Simulation summary

- CoCuSn4 (R-3m): r2SCAN+rVV10 enthalpy of formation 0.0 eV/atom
- Nb16CuPt (Cmmm, No. 65): hybrid DFT (HSE06) (remark: doubtful: it includes the strain energy of another functional's geometry) enthalpy of formation -0.1 eV/atom
- MgAg2SiTe4 (I-42m, No. 121): hybrid DFT (HSE06) (remark: doubtful: it includes the strain energy of another functional's geometry) enthalpy of formation -0.4 eV/atom
- TaTi3V6Cu2 (R3m, No. 160): DFT-PBEsol enthalpy of formation 0.0 eV/atom
- Nb3Mo2CrC4N2 (C2/m, No. 12): DFT-PBEsol (remark: not the ground state; doubtful) enthalpy of formation -0.3 eV/atom
- Pb2Ge5Se5Te2 (Imm2, No. 44): DFT-PBEsol enthalpy of formation -0.2 eV/atom
- Sc4NS (C2/m, No. 12): PET-OMat-S (machine-learned potential) enthalpy of formation -1.2 eV/atom
- Pd7Al3 (C2/m, No. 12): hybrid DFT (HSE06) (remark: doubtful: it includes the strain energy of another functional's geometry) enthalpy of formation -0.9 eV/atom
- cotunnite hafnia: DFT (r2SCAN) enthalpy of formation -3.7 eV/atom; vs expt.: HfO2 (monoclinic, P21/c): formation enthalpy = -1144.7 kJ/mol (298 K)
- In5CP2N2 (C2/m, No. 12): DFT (LDA) (remark: doubtful: it includes the strain energy of another functional's geometry) enthalpy of formation 0.4 eV/atom
- ZrVSe4 (P2/m, No. 10): r2SCAN+D3(BJ) enthalpy of formation -1.2 eV/atom
- Al3N2P (Cmc21): hybrid DFT (HSE06) enthalpy of formation -1.1 eV/atom
- Ca2Pd2TeSeO12 (C2, No. 5): DFT (r2SCAN) enthalpy of formation -1.4 eV/atom
- Au2Ag3Cu2 (Cmmm, No. 65): DFT (r2SCAN) enthalpy of formation 0.0 eV/atom
- Ca2PbBr6 (C2/m), sheet, 1 layer: r2SCAN+D3(BJ) enthalpy of formation -2.0 eV/atom
- SrNiSi2 (R3m, No. 160): r2SCAN+rVV10 enthalpy of formation -0.5 eV/atom
- Cr4AgZnTe8 (F-43m, No. 216): r2SCAN+rVV10 (remark: doubtful: it includes the strain energy of another functional's geometry) enthalpy of formation -0.4 eV/atom
- YScGa (Pnma): DFT (LDA) (remark: doubtful: it includes the strain energy of another functional's geometry) enthalpy of formation -0.5 eV/atom
- In3Te (P4/mmm, No. 123): DFT (r2SCAN) enthalpy of formation -0.1 eV/atom
- RaSr2S3 (P-3m1): hybrid DFT (HSE06) enthalpy of formation -2.2 eV/atom
- Co4PdNi (Amm2): PET-OMat-S (machine-learned potential) enthalpy of formation 0.0 eV/atom
- MoCo2 (Cmcm): DFT (r2SCAN) (remark: doubtful: it includes the strain energy of another functional's geometry) enthalpy of formation 0.2 eV/atom
- Nb5V (C2/m, No. 12): hybrid DFT (HSE06) (remark: doubtful: it includes the strain energy of another functional's geometry) enthalpy of formation 0.0 eV/atom
- La3YSb3Bi (Immm, No. 71): MACE-MPA-0 (machine-learned potential) enthalpy of formation -1.2 eV/atom
- Hf4O2N3 (Cm, No. 8): DFT (LDA) (remark: doubtful: it includes the strain energy of another functional's geometry) enthalpy of formation -2.7 eV/atom
- Ba4SnGeBi4 (Cm, No. 8): DFT-PBEsol enthalpy of formation -0.7 eV/atom
- CdSe (P42/mnm): hybrid DFT (HSE06) enthalpy of formation -0.7 eV/atom; vs expt.: CdSe (P63mc): formation enthalpy = -144.8 kJ/mol
- Ni3CdO7 (R-3, No. 148): hybrid DFT (HSE06) enthalpy of formation -0.8 eV/atom
- LaRuCo2 (R3m, No. 160): DFT (r2SCAN) enthalpy of formation 0.0 eV/atom
- Mg2Hf3ZrIn2 (Fmmm, No. 69): r2SCAN+SOC (remark: doubtful: it includes the strain energy of another functional's geometry) enthalpy of formation -0.1 eV/atom
- β′-Mg9Si5: DFT-PBEsol enthalpy of formation -0.1 eV/atom
- Mg2CdHgSe4 (Cm, No. 8): hybrid DFT (HSE06) enthalpy of formation -1.0 eV/atom